r2SCAN meta-GGA gives KNaNiF4 (No. 107) a magnetic moment per atom of 0.29 Bohr magnetons per atom.
PBE+D3(BJ) predicts that GeSSe (No. 10) has an average DOS within approximately ±0.2 eV of the Fermi level of 0.129 states/eV per atom, a polycrystalline shear modulus in the Voigt-Reuss-Hill approximation of 22.98 GPa, a Hill Young's modulus E_H of 57.80 GPa and a Poisson's ratio (Voigt–Reuss–Hill average) of 0.258.